Simulation summary

formula  symmetry  method  result
Ag4NiTi4  I4/mmm  DFT (r2SCAN)  ΔEf -0.1 eV/atom
Fe7N2  C2221  DFT (r2SCAN)  maximum on-site magnetic moment 2.70 μ_B; net magnetization 0.00 T; absolute DOS spin polarization at EF 0.00 %; E(lowest non-FM order) − E(FM) -5 meV per magnetic atom